Computed values

Ga3AlN3As [P3m1] / DFT-r2SCAN / N(E) within ~0.4 eV of E_F: 0.086 states/eV per atom
titanium cobalt silicide (TiCoSi4) [Amm2] / DFT-r2SCAN (remark: doubtful: it includes the strain energy of another functional's geometry) / formation energy per atom: -0.19 eV/atom